A Ga atom (bonded to 4 O; 2.15 Å from the defect) at an O vacancy (charge +2; the missing O was bonded to 1 Ga and 2 Zn; nearest metals Zn at 1.9 Å, Ga at 2.1 Å, Zn at 2.6 Å, Zn at 2.8 Å and Zn at 3.3 Å) in amorphous InGaZnO4 was studied in LAK on r²SCAN geometries (remark: such values missed their lab check; a learned potential made the glass), where its C_Q (e²qQ/h) of ⁷¹Ga equals 35.4 MHz.
Within HSE06 on r²SCAN geometries (VASP), substitutional Sn on the Ge site at the (111) extrinsic stacking fault in cubic Ge [Fd-3m] (0 charge state, referenced to the corresponding site in the bulk) (remark: not checked against measurements) is found to have a site energy at 1.2 Å from the fault center (cubic stacking) of -0.011 eV, a site energy at 2.0 Å from the fault center (hexagonal stacking) of -0.028 eV and a site energy at 4.5 Å from the fault center (hexagonal stacking) of -0.029 eV.
Lithium on the calcium site in cubic CaF2 [Fm-3m] was studied in DD-RSH-CAM (remark: a further charge may be stable; this method missed its lab check), where its lowest stable charge state equals -1 e.
Within r²SCAN, phosphorus on the silicon site in low quartz (O2Si) (lowest-energy configuration for each charge state) (remark: not checked against measurements) is found to have a (1-/1+) thermodynamic transition level above the valence band edge of 5.04 eV, a pressure dependence of the (+1/-1) level above EV, d(ET − EV)/dP of 59 meV/GPa and a pressure coefficient of EC − ε(+1/-1) of 34 meV/GPa.
dissociative electron attachment to gas-phase AlCl2(OCH2CF3) yielding Cl⁻ and AlCl(OCH2CF3) was studied in r²SCAN-D4//ωB97X-D3(BJ) (remark: not checked against measurements), where its thermodynamic threshold energy at 0 K equals 1.48 eV.
the gas-phase reaction SiH2Me2 + NH3 → SiHMe2(NH2) + H2 was studied in ωB97M-V//PBE0-D3(BJ), where its reaction enthalpy at 298 K equals -43.4 kJ mol⁻¹, its reaction Gibbs free energy at 298 K and 1 bar equals -37 kJ mol⁻¹, its reaction Gibbs free energy at 500 K and 1 bar equals -34 kJ mol⁻¹ and its reaction Gibbs free energy at 700 K and 1 bar equals -32 kJ mol⁻¹.
ZnO (wurtzite), Si content 4.17% of cation sites, compensating cation vacancies 4.17% of cation sites (relaxed lattice parameters and positions (zero stress), one Zn44Si2O48 SQS, no configurational averaging) was studied in GGA-PBEsol (remark: not checked against measurements), where its a lattice parameter equals 3.220 angstrom and its c-axis lattice constant equals 5.196 angstrom.
A defect pair of chlorine on the oxygen site and an oxygen self-interstitial in α-Al2O3 [R-3c] (lowest-energy configuration for each charge state) was studied in DD-r²SCAN (remark: not checked against measurements), where its trace of the relaxation volume tensor for q = -1, EF at the VBM equals 21.3 Å3, its relaxation volume in charge state -1 with the Fermi level at the conduction band minimum equals 13.2 Å3, its sensitivity of the defect formation energy to biaxial tensile strain in the (001) plane, charge state -1, electron chemical potential at the VBM equals -712 meV/%, its strain derivative of the defect formation energy for uniaxial stress along [100] (tensile strain positive), charge state -1, EF at the VBM, minimum over defect orientations equals -256 meV/% and its strain coefficient of the formation energy (tension positive) for uniaxial loading along [100] with free lateral relaxation, most positive over orientations, charge -1, Fermi level at EV equals -244 meV/%.
Slip by 1/2[11-1] on (112) in V [Im-3m] was studied in r²SCAN, where its magnitude of the slip vector equals 2.583 angstrom.
Within r²SCAN+rVV10 on rescaled r²SCAN geometries, C trapped at a vacancy of Si in RuSi [Pm-3m] (C next to 1 Si and 4 Ru) (remark: not checked against measurements) is found to have a binding energy Eb between the vacancy and the C interstitial (zero-point vibrations omitted, positive if binding is favourable) of 0.91 eV and a trapping energy of interstitial carbon at the vacancy (positive if trapping is favourable, including r2SCAN zero-point energy) of 0.92 eV.
an adlayer of atomic Ti on Si/Ti-terminated C54-TiSi2(131) (axes a < b < c) (1.11 nm² cell) was studied in rev-vdW-DF2 (remark: not checked against measurements; the surface itself rearranges; lies above a mixture of thinner and denser layers in rev-vdW-DF2; the program warned about an electronic state), where its average formation energy per adsorbate with respect to solid Ti, 5.4 adsorbates/nm² equals 0.26 eV and its average formation energy per adsorbate with respect to solid Ti, 7.2 adsorbates/nm² equals 0.22 eV.
the aqueous cleavage of the Si-O bond of Si(OPO(OH)2)(OSiH3)2-OSiH3 (a cluster model of SiO2) by acid hydrolysis with H3O⁺ (3 further explicit waters, etchant at 1 mol/L, associative path) was studied in ωB97M-V/SMD//B3LYP-D4 (remark: this method missed its lab check; probably too high, as the hydronium must stay beside the bond), where its ΔE_elec of the product complex vs. separated reactants equals -40.4 kJ mol⁻¹.